Computed values

We ran optB88-vdW on the (0001) surface of Ru2Co (P-3m1) (6.3 Å film) and found that its density of states within about 0.2 eV of the Fermi level is 1.224 states/eV per atom, its spin polarisation near the Fermi level is -13.49 % and its largest spin moment on one atom is 0.662 μB.